Computed values

Crystal  System  Method  Remark  Isotropic ²⁹Si hyperfine coupling a [MHz]  Axial ²⁹Si hyperfine coupling b (A∥ = a + 2b) [MHz]
Si  Se-H pair (Se_Si–H_i), charge 0, spin 1/2, about C3v symmetry, nucleus: Si with 4 Si at 2.36 Å, 5.86 Å from the atom with the most spin, mean of 6 alike  DD-PBE0 on HSE06 geometries  the cell is far too small for this state; the isotropic part lacks core polarization  -15.1  -0.52
4H-SiC  C-Mg pair (C_Si–Mg_Si), 4H polytype, charge -1, spin 1/2, on the quasi-cubic site of Si and the quasi-cubic site of Si, about C1 symmetry, nucleus: Si with 4 C at 1.86 to 1.93 Å, 1.93 Å from the atom with the most spin, mean of 2 alike  DD-PBE0 on HSE06 geometries  the isotropic part lacks core polarization  25.3  0.56
beta-Si3N4  Hg on the Si site, charge +1, spin 3/2, about C1 symmetry, nucleus: Si with 4 N at 1.71 to 1.74 Å, 3.66 Å from the atom with the most spin  PBEsol on HSE06 geometries  the ground state is unsure; the isotropic part lacks core polarization  5.04  0.05